Simulation summary

compound; case; functional; remark; result
H loss from adsorbed CH3OH to give CH2OH* and H* on Ru(10-15) after preadsorption of 1.8 C5H5 per nm²; supercell area of 1.69 nm²; RPBE//rev-vdW-DF2; not checked against measurements; reaction energy (each species adsorbed separately) -0.17 eV
Ta at the Rh(111)/α-quartz SiO2(0001) coincidence interface with O-terminated SiO2; 0.81 nm² of interface per solute atom, surface cell ratio 13:4, relative rotation 13.9°, residual SiO2 strain -1.5% / -1.5%; PBEsol; "not checked against measurements; an idealized interface, with no sites tried inside the SiO2; may depend strongly on the coverage"; segregation energy from a substitutional site in bulk Rh (negative if bound) (most stable site) -2.25 eV
atomic Si adsorbed on Si-terminated MnP-type RhSi(011) (axes b < a < c) precovered with 12.6 Si per nm²; supercell area of 1.58 nm²; optB88-vdW//rev-vdW-DF2; "the same calculation in rev-vdW-DF2 missed its lab check on clean surfaces; the surface itself rearranges; the search may have missed a lower arrangement of the layer"; "formation energy (against SiH4(g) and H2(g)) -0.01 eV; change in adsorption energy from the clean surface (positive if weaker) 0.46 eV"
SiH2Cl2* → SiHCl2* + H* on the Si-terminated NbSi2(10-12) surface with 3.9 N(CH3)2/nm² preadsorbed; supercell area of 1.53 nm²; harmonic transition-state theory on rev-vdW-DF2; "this method missed its lab check on clean surfaces' barriers; an adsorbed state may be short-lived; it may split as it lands; the surface itself rearranges; the layer rearranges into a higher form than its reference, and a lower one may exist; getting through the layer probably has a higher barrier"; "log10 of the forward rate constant in s⁻¹ (200 °C) 10.7; log10 of the forward rate constant in s⁻¹ (300 °C) 10.8; log10 of the forward rate constant in s⁻¹ (400 °C) 10.9"
the reaction MoO2Br2* + SiI3* → MoO2Br* + SiBrI3* on Mo/Si-terminated tetragonal MoSi2(110); -; RPBE//rev-vdW-DF2; this method puts whole depositions too far uphill; reaction energy (each species adsorbed separately) 0.64 eV
gaseous TaS; name: tantalum monosulfide; binary-encounter-Bethe (BEB) theory on G0W0 levels//ωB97X-D3(BJ); "not checked against measurements; a ground state's spin is unsure"; "total electron-impact ionization cross section at 8 eV 0.145 Å²; total electron-impact ionization cross section at 10 eV 1.04 Å²; total electron-impact ionization cross section at 12 eV 2.53 Å²; total electron-impact ionization cross section at 15 eV 4.70 Å²; total electron-impact ionization cross section at 20 eV 7.19 Å²; total electron-impact ionization cross section at 30 eV 9.79 Å²"
amorphous In-Ga oxide (In:Ga = 2:1); "O atom (neighbours Ga at 1.88 Å (which has 4 O), In at 2.18 Å (5 O), In at 2.19 Å (6 O), In at 2.22 Å (5 O); 3.11 Å from the defect) at interstitial H (charge -1; as H on metal; nearest metals In at 1.9 Å, In at 2.3 Å, Ga at 3.0 Å, Ga at 3.1 Å and In at 3.2 Å)"; LAK ΔSCF on r2SCAN geometries; "not checked against measurements; a learned potential made the glass; usually not the lowest form at this charge; without the cell's charged background, about 0.2 eV higher per unit of positive charge"; core-level O 1s binding-energy shift (relative to its element's mean in the defect-free film) 0.47 eV
a free-standing (001) film of 6 cation layers cut from antipolar orthorhombic (Pbca) Hf0.5Zr0.5O2; indexed on a 10.0 × 5.2 × 5.1 Å cell, Hf and Zr in alternate planes, bare, doped with 1 La for Hf and 1 interstitial H per 53 Å² cell, dopants in the second cation layer; one-shot HSE06 on r2SCAN+rVV10 orbitals and geometries; "the same calculation in r2SCAN+rVV10 missed its lab check; includes a rearrangement of a face with the dopants in the middle"; segregation energy from the film's middle (negative if favorable) -1.341 eV per La
α-quartz silica; Zr-Ge pair (Zr_{Si}–Ge_{Si}), charge -1, spin 1/2, about C1 symmetry, nucleus: Si with 4 O at 1.59 to 1.64 Å, 3.08 Å from the atom with the most spin; DD-PBE0 on HSE06 geometries; "a lower, rearranged state exists; the isotropic part lacks core polarization"; "isotropic ²⁹Si hyperfine coupling a -16.1 MHz; axial ²⁹Si hyperfine coupling b (A∥ = a + 2b) -2.17 MHz"
bilayer of MoSiGeN4 (N-Si-N-Mo-N-Ge-N from the bottom) in AbBcBbA CbBaBbC stacking; stacking listed bottom to top, anions in uppercase; optB86b-vdW; not checked against measurements; "energy relative to AbBcBbA BaAcAaB stacking 39.26 meV per unit cell; interlayer spacing between the facing atomic planes 3.045 Å; electrostatic potential step (vacuum above minus below) -1030.5 mV; interlayer shear mode of rigid layers 9.6 cm-1; interlayer breathing mode of rigid layers 27.9 cm-1"
amorphous In-Zn-O with In:Zn = 2:1; "Zn atom (with a share of the trapped electrons; neighbours O at 1.95, 1.99 and 2.13 Å; nearest metal In at 2.60 Å; 3.48 Å from the defect) at interstitial H (charge -1; as a hydroxyl; nearest metals Zn at 2.4 Å, In at 2.8 Å, In at 2.9 Å, In at 3.0 Å and In at 3.1 Å)"; LAK ΔSCF on r2SCAN geometries; "not checked against measurements; a learned potential made the glass; metals trap two of the electrons, and in HSE06 such forms are almost never as stable as charge +1; without the cell's charged background, about 0.2 eV higher per unit of positive charge"; core-level Zn 2p binding-energy shift (relative to its element's mean in the defect-free film) 0.26 eV
Ge(111) whose top-layer Ge atoms each carry one H; etch step (*Ge)SiH2(OH) + H(g) → *Ge• + SiH3(OH)(g) (H• breaking the last Si-Ge back bond, from the Si side), 1.25 nm² supercell; HSE06-D3(BJ)//r2SCAN+rVV10 with a ωB97M-V cluster correction; not checked against measurements; "adsorption energy before reaction (negative if bound) 0.07 eV; reaction energy (from the separated reactants to the separated products) -1.11 eV; reaction energy (from the separated reactants to the adsorbed products, before desorption) -1.41 eV; desorption energy of the gaseous product 0.29 eV"
clean (111) surface of copper; "surface Cu atom (bonded to 9 Cu, and to O of the adsorbate; 0.1 Å above the adsorbate-free surface's top heavy atom) beside intact adsorbed Si(OEt)4, coverage = 0.67/nm2"; r2SCAN ΔSCF on r2SCAN+rVV10 geometries; its lab check passed, but had no case like this; "core-level Cu 2p3/2 binding energy (from the Fermi level, calibrated to one measured line) 932.51 eV; core-level Cu 2p3/2 binding-energy shift (relative to the substrate's own line) -0.29 eV; initial-state part of the Cu 2p3/2 shift (relative to the substrate's own line) -0.41 eV; final-state (screening) part of the Cu 2p3/2 shift (relative to the substrate's own line) 0.12 eV"
reaction AlH3(N(CH3)3)* → AlH2(N(CH3)3)* + H* on Al-terminated Al3Ta(110) precovered with 8.6 CH3O per nm²; supercell area of 1.4 nm²; harmonic transition-state theory on r2SCAN+rVV10//rev-vdW-DF2; "the same calculation in rev-vdW-DF2 missed its lab check on clean surfaces' barriers; an adsorbed state may be short-lived; it may split as it lands; the layer has a lower arrangement that the search missed; the surface itself rearranges; the layer rearranges into a higher form than its reference, and a lower one may exist; only an estimate, as no saddle converged; may be too fast, as any rise to the separated fragments isn't counted"; "log10 of the forward rate constant in s⁻¹ (200 °C) 5.0; log10 of the forward rate constant in s⁻¹ (300 °C) 5.8; log10 of the forward rate constant in s⁻¹ (400 °C) 6.4"
gaseous SiMeF2; name: difluoro(methyl)silicon; binary-encounter-Bethe (BEB) theory on Hartree-Fock orbitals with an ωB97M-V threshold; this method missed its lab check; peak total electron-impact ionization cross section 7.13 Å²
hydroxylated monoclinic HfO2(-111), with 2.3 terminal OH and 2.3 bridging OH per nm²; "band of the Mo-O stretch of O bonded to two Hf and Mo (mixed with the symmetric Hf-O stretch of O bonded to two Hf and Mo; one mode per cell) at the reacting site before the step O-MoF5* + H2O → O-MoF4(OH)* + HF (earlier: MoF6 binds at O-H and loses F as HF), 1.3 nm² cell"; PBEsol; "not checked against measurements; other bonds also changed, which the equation doesn't show; rough, from few k-points"; infrared intensity (per cell, summed over both in-plane directions) 55 km/mol